{"formula": "C16H28Cl6MnN4", "sg": "P-1", "xc": "r2SCAN+rVV10", "effective mass of electrons at an angle of 10° to [110] [m0]": 1.5, "electron effective mass me* at 19° from a [m0]": 7.2, "effective electron mass along c* [m0]": 43}
{"formula": "ZnNpF6·3H2O", "sg": "C2/c", "xc": "r²SCAN", "effective mass mn* for electrons 2° away from the c axis [m0]": 34}
{"formula": "Ba2AuScO6", "sg": "R-3m", "xc": "r²SCAN", "in-plane electron effective mass m*ab [m0]": 22}
{"formula": "Cs2BaPa2O7", "sg": "I4/mmm", "xc": "r²SCAN", "in-plane electron effective mass m*ab [m0]": 10}